## Zr$_{3}$TaN$_{4}$ (Pmm2, #25)
HSE results
remark: doubtful: it includes the strain energy of another functional's geometry
formation energy: -1.63 eV per atom

## HfZr4Au (P4/mmm)
r²SCAN results
formation energy: -0.19 eV per atom

## RhNiCu2 (Pmm2)
HSE results
remark: doubtful: it includes the strain energy of another functional's geometry
formation energy: 0.02 eV per atom

## Nb1 Te4 W1 (Cm)
BEEF-vdW results
formation energy: -0.22 eV per atom

## CsSnTe$_{3}$ (P-1, #2)
r²SCAN results
formation energy: -0.60 eV per atom

## Mg$_{2}$Os$_{2}$P (P4/mbm, #127)
TM results
formation energy: -0.10 eV per atom

## ScB$_{3}$As$_{4}$ (P-4m2, #115)
GGA-PBEsol results
formation energy: -0.07 eV per atom

## Ga$_{5}$AsSb$_{4}$ (Cm, #8)
PET-MAD-S 1.6+D3(BJ) (machine-learned potential) results
formation energy: -0.25 eV per atom

## YNb$_{2}$Ru$_{3}$ (P4/mmm, #123)
PET-OMat-S (machine-learned potential) results
formation energy: -0.27 eV per atom

## GePb$_{4}$C$_{4}$Sn (I-4, #82)
LAK results
remark: doubtful: it includes the strain energy of another functional's geometry
formation energy: 1.19 eV per atom

## TaMnTe4 (P2/m)
rVV10 results
formation energy: -0.17 eV per atom

## ZrNbMo (Imma, #74)
GGA-PBEsol results
formation energy: -0.07 eV per atom

## In7P3Bi2Sb2 (R3m)
MS1 results
remark: doubtful: it includes the strain energy of another functional's geometry
formation energy: -0.07 eV per atom

## Ni$_{2}$Cu$_{3}$ (C2/m, #12)
r²SCAN results
formation energy: 0.05 eV per atom

## Al$_{4}$BNPAs$_{3}$ (Cm, #8)
PET-MAD-S 1.6 (machine-learned potential) results
formation energy: -0.30 eV per atom

## La$_{3}$O$_{4}$At (P4/mmm, #123)
r2SCAN+D3(BJ)-ATM results
formation energy: -3.49 eV per atom

## HgSn4SeTe4 (I4mm)
GGA-PBEsol results
formation energy: -0.26 eV per atom

## TaTiNb$_{4}$Si$_{4}$ (P4/m, #83)
GGA-PBEsol results
formation energy: -0.77 eV per atom

## ScTeSe (Cm, #8)
LDA results
formation energy: -1.24 eV per atom

## MgPbSSe (C2/m, #12)
GGA-PBEsol results
formation energy: -0.91 eV per atom

## RhAl$_{3}$ (Pm-3n, #223)
SOGGA11 results
formation energy: -0.62 eV per atom

## Cs3Rb2CuSb2 (R-3m)
rev-vdW-DF2 results
formation energy: -0.41 eV per atom

## RhAgCu$_{4}$ (F-43m, #216)
r²SCAN results
formation energy: 0.10 eV per atom

## NbCu$_{2}$Al$_{3}$ (P4/mmm, #123)
LDA results
remark: doubtful: it includes the strain energy of another functional's geometry
formation energy: -0.22 eV per atom